Simulation summary

CaF2 (Fm-3m), B on F's site by r2SCAN meta-GGA (remark: the spin is unsure; a lower state may be missing) -> number of unpaired spins in charge state +4 0.0
gaseous NbOBr, name: bromooxoniobium by binary-encounter-Bethe (BEB) theory on Hartree-Fock orbitals with an ωB97M-V threshold (remark: not checked against measurements; Hartree-Fock's electronic state may differ from DFT's) -> total electron impact ionisation cross-section at 50 eV 9.81 Å², total electron impact ionisation cross-section at 70 eV 10.2 Å², total electron impact ionisation cross-section at 100 eV 9.79 Å², total electron impact ionisation cross-section at 200 eV 7.71 Å², total electron impact ionisation cross-section at 500 eV 4.52 Å², total electron impact ionisation cross-section at 1000 eV 2.74 Å²
amorphous Ga-Zn oxide (Ga:Zn = 1:2), O atom (bonded to 1 Ga and 2 Zn at 1.82 to 1.94 Å), defect-free, quenched sample 1 by r2SCAN meta-GGA (remark: such values missed their lab check; a learned potential made the glass; the sign means little, as η is near 1) -> C_Q (e²qQ/h) of ¹⁷O -4.92 MHz, asymmetry parameter of the nuclear quadrupole interaction 0.91
bare NiAl(110) surface, Br atom (bonded to Al and 2 Ni of the surface) of reacted HBr (split into Br (on Al and Ni) and H (on Ni)), θ = 1.08 nm⁻² by PBEsol ΔSCF on r2SCAN+rVV10 geometries (remark: not checked against measurements; other products may be lower) -> Br 3d5/2 binding energy shift relative to Br bonded to H in gas-phase HBr (work function of the adsorbate-free surface added) -3.25 eV
the reaction CCHCC* → CHC* + C2* on Ir(211) by optB88-vdW//rev-vdW-DF2 (remark: the same calculation in rev-vdW-DF2 missed its lab check) -> forward barrier E_a,fwd, referenced to the adsorbed reactant 1.05 eV
LaCl₃(101̄0), reaction La(hfac)* + 2 Cl* → La vacancy + LaCl2(hfac)(g) at a top La atom (originally bonded to 8 Cl), lateral cell area of 1.96 nm² by rev-vdW-DF2//r2SCAN+rVV10 (remark: not checked against measurements) -> energy required for desorption of the etch product 4.08 eV
clean Ru(0001), ordered monolayer of the thiol C8H18S (R-SH → RS* + ½ H2, R = octyl) by BEEF-vdW on rev-vdW-DF2 geometries (remark: this kind of calculation missed its lab check) -> surface density that minimises the energy per adsorbed molecule (3.97, 4.54 and 5.29 compared) 3.97 molecules/nm²
aqueous cleavage of the Si-O bond of Si(CH3)(OH)2-OSiH3 (a cluster model of a low-k organosilicate) by water (helped by F⁻), 3 extra explicit H2O, [etchant] = 1 M, associative pathway by PBE0-D3(BJ)/SMD//B3LYP-D4 (remark: this method missed its lab check; a lower path may exist) -> Δ‡G at 25 °C (greatest increase from the reactants or any preceding local minimum) 98.9 kJ/mol, log10 of the reaction rate per bond in 1/s from the Eyring equation at 25 °C with 1 M etchant -4.5
decomposition of adsorbed CH₂C to adsorbed CH₂ and adsorbed atomic carbon on the Rh(111) surface by optB88-vdW//rev-vdW-DF2 (remark: not checked against measurements) -> Δ_rE for separately adsorbed species 0.57 eV
aqueous cleavage of the Ge-Ge bond of Ge(GeH3)(OH)2-GeH3 (a cluster model of germanium) by two HF, 3 extra explicit H2O, [preassociated etchant] = 1 M, associative mechanism by ωB97M-V/SMD//B3LYP-D4 (remark: this method missed its lab check; a lower path may exist; ωB97M-V's barriers for Ge and SiGe are far above those from measured etch rates) -> in vacuo electronic energy contribution to the free energy of activation at 25 °C 76.6 kJ/mol, implicit-solvent correction to the activation free energy at 25 °C 2.7 kJ/mol, ΔZPE term of the free-energy barrier ΔG‡ at 25 °C 8.8 kJ/mol, ΔH_therm contribution to ΔG‡(25 °C) -0.8 kJ/mol, contribution of the entropy of activation to ΔG‡ at 25 °C (−TΔS‡) 57.2 kJ/mol
amorphous In-Ga-Zn oxide (In:Ga:Zn = 1:2:1), Ga atom (bonded to 5 O; 3.17 Å from the defect) at interstitial H (charge +1; as a hydroxyl; nearest metals Ga at 2.4 Å, Ga at 2.4 Å, Ga at 2.7 Å, Ga at 2.8 Å and Ga at 3.2 Å) by r2SCAN meta-GGA (remark: such values missed their lab check; a learned potential made the glass; includes a lasting rearrangement of the glass) -> ⁷¹Ga quadrupolar coupling constant C_Q -14.6 MHz, asymmetry parameter of the nuclear quadrupole interaction 0.21
amorphous In-Ga-Zn oxide (In:Ga:Zn = 3:1:1), O atom (bonded to 2 In and 1 Zn; 2.79 Å from the defect) at interstitial H (charge -1; as H on metal; nearest metals Zn at 1.6 Å, Zn at 1.7 Å, In at 2.6 Å, In at 2.7 Å and In at 3.5 Å) by LAK on r2SCAN geometries (remark: such values missed their lab check; a learned potential made the glass; usually not the lowest form at this charge; includes a lasting rearrangement of the glass) -> C_Q (e²qQ/h) of ¹⁷O 5.61 MHz